Computed values

The (110) surface of AlVO4 (Cmcm) (13.6 Å film) was studied in WC, where its ionization potential equals 7.77 eV.